Calculated properties

* freestanding (110)-oriented monoclinic ZrO$_{2}$ (P21/c) thin film with a thickness of 8 cation layers, NH substituted for O on both faces, 1 per face per 39 Å² cell: r2SCAN+rVV10 (remark: not checked against measurements) surface stress along the cell's 5.29 Å edge (positive if tensile) -3.23 N/m, surface stress perpendicular to the cell's 5.29 Å edge (positive if tensile) 1.53 N/m, magnitude of the shear surface stress along the cell's 5.29 Å edge 0.05 N/m